Simulation summary

Crystal; System; Functional; Remark; Change in zero-point energy from the isolated gas molecule and empty glass to the transition state [eV]
densified a-SiO₂; reaction Si-O + NH3 → Si-NH2 + H-O of one molecule with one Si-O bond, single site chosen for a low-energy product: bond length 1.63 Å, Si under attack with 4 O neighbors, departing O with 2 Si neighbors and a bond angle of 138°; r2SCAN+rVV10; the glass is a bond-switching model; 0.13